Computed values

Within DFT-PBEsol, potassium gadolinium ruthenium oxide (KGdRu₂O₆) (space group No. 123) (remark: doubtful) is found to have a magnetization M of 0.76 μB per atom.
the Fe-Pd-Ni compound FePd₂Ni₅ (space group No. 139) (at 6 GPa) was studied in SOGGA, where its magnetization M equals 0.79 μB per atom.
Within DFT (LDA), the Fe-Pt-Pd compound Fe₃Pt₂Pd (space group No. 123) (spins 120° spiral) is found to have a magnetization M of 0.00 μB per atom.
manganese cobalt aluminum germanide (Mn₂Co₄AlGe) (space group No. 123) was studied in DFT (LDA), where its magnetization M equals 1.13 μB per atom.
the Mn-Fe-Co-Ni compound Mn₂FeCo₄Ni₅ (space group No. 25) (+3% biaxial strain in the (001) plane) was studied in BEEF-vdW, where its magnetization M equals 1.40 μB per atom.
Within DFT-PBEsol, Mn5Si2Al (space group I4/mmm) is found to have a magnetization M of 0.65 μB per atom.
Within r²SCAN+SOC, the Ir-V-Al compound Ir₂VAl (space group No. 225) is found to have a magnetization M of 0.49 μB per atom.
Within DFT-HSE06, the Fe-Au-Cu compound FeAu₃Cu (space group No. 15) is found to have a magnetization M of 0.69 μB per atom.
Within AM05+SOC, manganese cobalt germanide (Mn₂Co₃Ge) (space group No. 164) is found to have a magnetization M of 1.50 μB per atom.
Within TM, the Mn-Pt compound Mn₃Pt (space group No. 223) is found to have a magnetization M of 1.78 μB per atom.
Within DFT-PBEsol, CrWSi₃C₅ (space group No. 156) (on the lattice of WTiSi3C5) is found to have a magnetization M of 0.15 μB per atom.
Within HSE12s, the Fe-Ir-Mn-Ga compound FeIrMnGa (space group No. 216) is found to have a magnetization M of 2.15 μB per atom.
VCrPt6 (space group P4/mmm) (+0.75% biaxial strain in the (001) plane) was studied in BEEF-vdW, where its magnetization M equals 0.50 μB per atom.
NpH₃ (neptunium trihydride) (space group No. 164) (+3.6% biaxial strain in the (0001) plane, other dimensions held) was studied in DFT-r2SCAN, where its magnetization M equals 0.00 μB per atom.
the Ag-Co-Al compound Ag₃Co₃Al (space group No. 160) (spins ferromagnetic) was studied in DFT-r2SCAN, where its magnetization M equals 0.70 μB per atom.
Within SCAN, Fe5Ge (space group P-3m1) is found to have a magnetization M of 2.12 μB per atom.
Within r²SCAN+SOC, the Co-Au-Ga compound CoAu₂Ga₂ (space group No. 156) is found to have a magnetization M of 0.31 μB per atom.
Within DFT-r2SCAN, GaNi3 (space group R-3m) is found to have a magnetization M of 0.21 μB per atom. In experiments on GaNi3 (Pm-3m), the saturation moment per atom is 0.029 μB (doped with 0.1 at.% Fe; printed per Fe atom, magnetization).
Within DFT-r2SCAN, the Mg-Co-Cu compound Mg₄CoCu₃ (space group No. 123) is found to have a magnetization M of 0.15 μB per atom.
Within DFT-PBEsol, the Ca-Co-Ni compound Ca₈CoNi₃ (space group No. 6) is found to have a magnetization M of 0.01 μB per atom.
Within revTPSS, K2MoOCl5 (space group I4mm) is found to have a magnetization M of 0.11 μB per atom.
Within PBEsol+U+SOC, thulium manganese germanide (TmMn₂Ge₂) (space group No. 139) is found to have a magnetization M of 1.05 μB per atom.
tantalum manganese sulfide (TaMn₂S₆) (space group No. 12) (spins ferromagnetic) was studied in r²SCAN+D3(BJ), where its magnetization M equals 0.58 μB per atom.
palladium chromium selenide (PdCrSe₄) (space group No. 10) (spins alternating (001) planes) was studied in r²SCAN+rVV10, where its magnetization M equals 0.00 μB per atom.